Computed values

Calculations on one H2O molecule on free-standing monolayer h-BN with a 13-atom hole (the three rings about one B) whose 9 rim atoms each carry one H (at the transition state for passing through) with r²SCAN+rVV10 yield an aperture widening (avg. in-plane shift of nearest atoms away from guest) of 0.00 Å, a max. atomic displacement (sheet) of 0.26 Å, an energy cost of deforming the sheet of 0.02 eV and a total m_spin of 0.00 μ_B.
Calculations on one CH4 molecule on free-standing graphene with a ten-atom hole (two fused rings) whose 8 rim atoms each carry one H (at the transition state for passing through) with r²SCAN+rVV10 yield an average in-plane outward relaxation of the nearest H atoms away from the guest of 0.14 Å and an average in-plane outward relaxation of the nearest C atoms away from the guest of 0.08 Å.
Calculations on one molecule of H2S on a pristine free-standing double layer of hexagonal SiO2 (in its well within the opening) with r²SCAN+rVV10 yield an average in-plane outward relaxation of the nearest O atoms away from the guest of 0.10 Å and an average in-plane outward relaxation of the nearest Si atoms away from the guest of 0.03 Å.